a vacuum-separated ZrO₂ (010) slab containing 4 cation planes and constructed from the non-centrosymmetric orthorhombic structure (space group Pca2_1) (polar c axis, bare surfaces) was studied in r²SCAN on r²SCAN+rVV10 geometries (remark: not checked against measurements; it may have no barrier to the lower form; only metastable), where its surface energy (mean of both faces) equals 1.84 J/m2, its energy relative to the bulk monoclinic (P21/c) phase equals 821.7 meV per cation and its magnitude of the difference between its faces' vacuum levels equals 0.00 eV.